Calculated properties

[BEEF-vdW on rescaled rev-vdW-DF2 geometries] Ni/Si-terminated NiSi(111) with one Si atom 4.9 Å below the surface replaced by Sc, b < a < c setting (remark: the same calculation in rev-vdW-DF2 missed its lab check on pure metals): Sc-for-Si substitution energy vs. solid scandium and silicon = -0.03 eV
[r2SCAN+rVV10 on rescaled rev-vdW-DF2 geometries] As in place of one N atom 2.4 Å below the N-terminated ε-TaN(10-11) surface (remark: the same calculation in rev-vdW-DF2 missed its lab check on pure metals): substitution energy (As taken from gaseous AsH3 minus 3/2 H2, N returned to gaseous NH3 minus 3/2 H2) = 4.60 eV, E_segr from a like site at 4.8 Å depth to this site (negative if exothermic) = -0.23 eV
[rev-vdW-DF2] W in place of one Ta atom 3.3 Å below the Si-terminated TaSi2(10-12) surface (remark: this method missed its lab check on pure metals): W-for-Ta substitution energy vs. solid tungsten and tantalum = 0.58 eV, E_segr from a like site at 4.2 Å depth to this site (negative if exothermic) = -0.02 eV
[BEEF-vdW on rescaled rev-vdW-DF2 geometries] Si/Ti-terminated Ti5Si3(0001) with one Ti atom 3.8 Å below the surface replaced by Cl (remark: the same calculation in rev-vdW-DF2 missed its lab check on pure metals): E_f(Cl_Ti) vs. HCl(g) − 0.5 H2(g) and solid Ti = 4.78 eV
[PBEsol on r2SCAN geometries] P on Ta's site in amorphous Ta36Si14N50, mean over sites (remark: not checked against measurements; a learned potential made the glass; only 1 site gave a value): substitutional energy with respect to bulk phosphorus and bulk tantalum = 1.75 eV
[rev-vdW-DF2] Al/Co-terminated CoAl(110) with one Co atom 0.2 Å below the surface replaced by Ge (remark: this method missed its lab check on pure metals): Ge-for-Co substitutional energy E_subst (reference states: pure solid Ge, pure ferromagnetic solid Co) = 0.16 eV, E_segr from a like site at 4.1 Å depth to this site (negative if exothermic) = -2.54 eV
[PBEsol on r2SCAN geometries] Au on W's site in amorphous WN, mean over sites (remark: not checked against measurements; a learned potential made the glass): substitutional energy with respect to bulk gold and bulk tungsten = 2.52 eV
[rev-vdW-DF2] Al-terminated Al3Ta(110) with one Ta atom 1.3 Å below the surface replaced by S, relaxed S position: off-site (remark: this method missed its lab check on pure metals; metastable, as the impurity lies over 1 eV lower away from the site): energy to replace one tantalum atom with sulfur, using gaseous H2S minus H2 as the source and solid tantalum as the sink = 1.32 eV, E_segr from a like site at 4.0 Å depth to this site (negative if exothermic) = 0.13 eV
[BEEF-vdW on rescaled rev-vdW-DF2 geometries] Ag in place of one Al atom in the top plane of the Al/Ir-terminated IrAl(110) surface (remark: the same calculation in rev-vdW-DF2 missed its lab check on pure metals): Ag-for-Al substitution energy vs. solid silver and aluminum = 2.08 eV, E_segr from a like site at 4.4 Å depth to this site (negative if exothermic) = -1.32 eV
[RPBE on rescaled rev-vdW-DF2 geometries] Al in place of one Cu atom 3.7 Å below the Cu(110) surface (remark: the same calculation in rev-vdW-DF2 missed its lab check on pure metals): Al-for-Cu substitution energy vs. solid aluminum and copper = -0.66 eV
[DFT-r2SCAN] substitutional silver on an tantalum site in a-TaN, averaged over sites (remark: not checked against measurements; a learned potential made the glass): substitutional energy with respect to bulk silver and bulk tantalum = 3.16 eV
[BEEF-vdW on rescaled rev-vdW-DF2 geometries] substitutional magnesium impurity on a host site 2.2 Å below the stepped (211) face of iridium (remark: the same calculation in rev-vdW-DF2 missed its lab check on pure metals): Mg-for-Ir substitution energy vs. solid magnesium and iridium = -1.07 eV, E_segr from a like site at 4.6 Å depth to this site (negative if exothermic) = -0.57 eV
[rev-vdW-DF2] one indium atom incorporated on the aluminum sublattice of Al3Sc at 2.5 Å below the Al/Sc-terminated (111) face (remark: this method missed its lab check on pure metals): substitutional incorporation energy (In source: gaseous InH3 minus 3/2 H2, Al sink: crystalline Al) = -1.74 eV, E_segr from a like site at 4.9 Å depth to this site (negative if exothermic) = -0.05 eV
[r2SCAN+rVV10 on rescaled rev-vdW-DF2 geometries] one nickel atom incorporated on the cobalt sublattice of CoSi at 0.1 Å below the Co/Si-terminated (100) face (remark: the same calculation in rev-vdW-DF2 missed its lab check on pure metals; the slab may have a lower magnetic state; the clean slab may be magnetic): substitution energy (Ni taken from ferromagnetic solid Ni, Co returned to ferromagnetic solid Co) = -0.50 eV
[BEEF-vdW on rescaled rev-vdW-DF2 geometries] W-doped Rh(111) (one substitutional W in the topmost layer) (remark: the same calculation in rev-vdW-DF2 missed its lab check on pure metals): W-for-Rh substitution energy vs. solid tungsten and rhodium = -0.47 eV, E_segr from a like site at 4.3 Å depth to this site (negative if exothermic) = 0.57 eV
[BEEF-vdW on rescaled rev-vdW-DF2 geometries] I in place of one Nb atom in the top plane of the Nb(110) surface, I relaxes off the site (remark: the same calculation in rev-vdW-DF2 missed its lab check on pure metals): E_f(I_Nb) vs. HI(g) − 0.5 H2(g) and solid Nb = -1.59 eV, E_segr from a like site at 4.6 Å depth to this site (negative if exothermic) = -2.83 eV